Q: What does r²SCAN+rVV10 give for orthorhombic GdAsTe (No. 62)?
A: The energy separation to the next valence band of the same spin is 0.00 eV.

Q: What does r²SCAN+rVV10 give for monoclinic K2CrP2S7 (No. 12)?
A: The energy separation to the next valence band of the same spin is 0.01 eV.

Q: What does r²SCAN give for tetragonal SrMn2P2 (No. 139)?
A: The energy separation to the next valence band of the same spin is 0.14 eV.

Q: What does r²SCAN+rVV10 give for trigonal Tl2PuBr6 (No. 162)?
A: The energy separation to the next valence band of the same spin is 0.25 eV.

Task: estimate the r²SCAN result for scheelite-type gadolinium vanadate.
Answer: energy separation to the next valence band of the same spin 0.00 eV

Q: What does r²SCAN give for green phase BaTm2CuO5?
A: The energy separation to the next valence band of the same spin is 0.00 eV.

Q: What does r²SCAN give for perovskite gadolinium scandate?
A: The energy separation to the next valence band of the same spin is 0.00 eV.

Q: What does r²SCAN+rVV10 give for triclinic Na2AgPbCl8 (No. 2)?
A: The energy separation to the next valence band of the same spin is 0.45 eV.